Simulation summary

Q: What does SevenNet-l3i5+D3(BJ) (machine-learned potential) give for trigonal Li2SbOF5 (space group P31) (remark: without LO-TO splitting)?
A: The ω_max(Γ) is 844 cm⁻¹.